Computed values

| Crystal | System | Method | Shortest Hf–O bond length [Å] | Length of the longest hafnium–oxygen bond [Å] | d_Hf-H [Å] | Surface–adsorbate Hf–C bond length [Å] |
|---|---|---|---|---|---|---|
| bare monoclinic HfO2(-111) | surface Hf atom (bonded to 6 O and H, and to C of the adsorbate; 1.5 Å below the adsorbate-free surface's top heavy atom) beside intact adsorbed ZrCp(NMe2)3, coverage 0.76 per nm² | r²SCAN+rVV10 | 2.06 | 2.15 | 2.31 | 2.81 |